* Cd3BeSe4 (I-42m, #121): HSE06 calculated E_gap 2.07 eV
* Sr16Ni15RhO48 (Cm, #8): r2SCAN+U calculated E_gap 0.43 eV